Calculated properties

## amorphous InGaZnO4 of low density (4.75 g/cm³), O atom (of those within 4 Å) whose 1s level changes most at an O vacancy (charge +2)
r2SCAN ΔSCF results
remark: not checked against measurements; a learned potential made the glass; without the cell's charged background, about 0.2 eV higher per unit of positive charge; some sites aren't minima in HSE06; some sites include a lasting rearrangement of the glass
O 1s BE shift vs. the defect-free film's O mean (average of 36 sites): 0.51 eV
O 1s chemical shift with respect to the average O 1s binding energy in the defect-free film, lowest of 36 sites: -0.29 eV
shift in O 1s core-electron binding energy (ΔCEBE) from the O average of the film without defects, maximum of 36 sites: 1.13 eV
O 1s core-level shift (CLS) from the mean O 1s binding energy of the defect-free film, averaged over the 5 sites with 2 In and 1 Ga nearest neighbours: 0.25 eV

## nickel (Ni) in Fm-3m, cubic, bound vacancy–bromine pair, FM
RPBE results
remark: not checked against measurements; the small cell strains the interstitial, raising its energy
log10 of the vacancy-to-host-atom ratio at which half of the bromine is trapped at 100 °C: -65.9
log10 of the vacancy-to-host-atom ratio at which half of the bromine is trapped at 400 °C: -36.7
log10 of the vacancy-to-host-atom ratio at which half of the bromine is trapped at 800 °C: -23.2